| Formula | System | Method | Remark | Lattice thermal conductivity κL (300 K, 1e17 defects/cm³) [W/m·K] | κ_lat(300 K) at a defect concentration of 1×10¹⁸ cm⁻³ [W/m·K] | Lattice thermal conductivity κl (300 K, 1e19 defects/cm³) [W/m·K] | Phonon thermal conductivity at 300 K and a defect density of 1 × 10²⁰ cm⁻³ [W/m·K] |
|---|---|---|---|---|---|---|---|
| beta-SiC | substitutional rhodium on the carbon site (RhC), +1 charge state, excluding phonon scattering by free carriers | HSE06 (partly with r²SCAN force constants) + T-matrix and Boltzmann transport | the same calculation in r2SCAN missed its lab check on dopants that give free carriers; the defect's scattering is probably a little low; may not be converged in the phonon mesh; from a small supercell, whose images affect the defect strongly | 539 | 525 | 442 | 211 |